crystal & case & theory & remark & A$_{iso}$(⁶⁹Ga) [MHz] & b(⁶⁹Ga) (axial hf term, A∥ = a + 2b) [MHz] \\
\hline
GaN & Sc on the Ga site adjacent to As on the N site, charge +2, spin 1, about Cs symmetry, nucleus: Ga with 3 N at 1.89 to 1.91 Å and 1 As at 2.39 Å, 2.39 Å from the atom with the most spin & PBEsol on HSE06 geometries & the isotropic part lacks core polarization & -30.2 & 10.4 \\